Simulation summary

Compound; Symmetry; Case; Functional; Remark; Result
Nb2CrCo; P4/mmm; -; PBEsol; -; "elastic modulus C33 356.4 GPa; elastic modulus C44 44.53 GPa; polycrystalline Poisson's ratio ν (Hill average) 0.381; vL (polycrystal) 5.870 km/s; polycrystalline transverse sound velocity 2.573 km/s; Debye temperature from elastic constants 358.4 K"
MoRh4(110) surface; I4/m; 4.3 Å thin film; optB86b-vdW; -; density of states N(E) averaged over approximately EF ± 0.2 eV 1.976 states/eV per atom
Ti2WCu; P4/mmm; (110) surface, 8.9 Å film; LDA (VWN); doubtful: it includes the strain energy of another functional's geometry; surface energy per unit area 2.4 J m-2
Fe6Ga2B; P31m; neutral Fe_Ga, cell size N_atoms = 27; HSE06; -; "density of states N(E) averaged over approximately EF ± 0.4 eV 0.272 states/eV per atom; spin polarisation in the vicinity of the Fermi level -53.76 %; net spin magnetisation per cell 51.49 μB; max. atomic spin moment ms 3.141 μB"
UMn4P2(001) surface; P4_2/mnm; 3.6 Å thin film; r2SCAN; doubtful; computed band gap Eg 0.0 eV
titanium dioxide-II; Pbcn; Ca_Ti, site fraction 1/8; HSE06; doubtful: it includes the strain energy of another functional's geometry; ΔE_sub 6.7 eV
Ca2CoTeO6; P21/c; neutral Ca-on-Co antisite, 40-atom cell; AM05+U; -; "net spin magnetisation per cell 8.998 μB; max. atomic spin moment ms 2.773 μB"
Ti5O; C2/c; neutral v_Ti (site 2 of 3), cell size N_atoms = 36; SG4; -; density of states N(E) averaged over approximately EF ± 0.4 eV 0.934 states/eV per atom
Ni6GeTe2(100) surface; I4mm; 3.7 Å thin film; HSE06; -; workfunction 4.7 eV
Ti2ZnSb3; P-4m2; Cd_Zn, site fraction 1/4; r2SCAN; -; "unit-cell parameter a 3.858 Å; c 8.277 Å; mean dopant–neighbour distance over the 8 closest atoms 2.886 Å; relative variation of the volume per atom 1.700 %"
CoPt2; P-62m; Au_Pt (12-fold site), site fraction 1/18; PBEsol; -; "density of states N(E) averaged over approximately EF ± 0.4 eV 1.161 states/eV per atom; net spin magnetisation per cell 24.39 μB; max. atomic spin moment ms 2.049 μB"
ferric oxide; R-3c; -; r2SCAN; doubtful; "density of states N(E) averaged over approximately EF ± 0.4 eV 0.284 states/eV per atom; spin polarisation in the vicinity of the Fermi level -97.53 %"
CsTaP2O8; C2/m; Si_P, site fraction 1/6; HSE06; -; "unit-cell parameter a 8.928 Å; unit cell dimension b 5.273 Å; c 8.956 Å; mean dopant–neighbour distance over the 4 closest atoms 1.620 Å; relative variation of the volume per atom 0.616 %"
C15 NbCr2; Fd-3m; -; MS1; -; density of states N(E) averaged over approximately EF ± 0.4 eV 0.995 states/eV per atom
InGaBi2(110) surface; C2/m; 8.5 Å thin film; HSE06; -; workfunction 4.1 eV
Sc4RhNi2; R-3m; -; SevenNet-l3i5 (machine-learned potential); -; "arithmetic mean of the Voigt and Reuss shear moduli 20.83 GPa; polycrystalline Young's modulus (Hill) 58.09 GPa; elastic modulus C11 118.2 GPa; elastic modulus C12 85.20 GPa; elastic modulus C13 78.12 GPa; elastic modulus C33 107.2 GPa"
CdZn3S2Te2; P3m1; Sb_Te (site 1 of 2), site fraction 1/8; r2SCAN+D4; doubtful: the moment doesn't fit the electron count, so bands are partly filled on this k-mesh; "computed maximum bandgap in the neighbourhood of the Fermi energy 0.340 eV; computed E_LUMO − E_HOMO 0.000 eV"
nickel; R-3m; neutral Ni_i, vs. pure elements, 27 atoms/cell; HSE06; doubtful: it includes the strain energy of another functional's geometry; formation energy 5.5 eV
strontium iodide; R-3m; 2D sheet, 1-layer; HSE06+D3; -; cleavage energy Ecl 0.1 J m-2
Cs3GeF7; P4/mbm; neutral v_Cs (10-fold site), cell size N_atoms = 44; r2SCAN+D3(BJ); -; "net spin magnetisation per cell 1 μB; max. atomic spin moment ms 0.295 μB"
WSSe; Pmma; sheet, 2 layers; r2SCAN+D3(BJ); -; "average distance from each atom to its closest neighbor 2.443 Å; z_max − z_min of the atomic positions 9.776 Å; average interlayer distance d 6.412 Å"
ScRh2Si2; I4/mmm; -; r2SCAN; -; "unit-cell parameter a 3.972 Å; c 9.770 Å"
La2Pd4P3; I-4m2; -; MACE-MPA-0 (machine-learned potential); -; lowest zone-center optical phonon frequency (negative if imaginary) 56.87 cm-1
scandium dioxide(010) surface; C2/m; 8.4 Å thin film; r2SCAN+D3(BJ); -; electron affinity (EA) 1.6 eV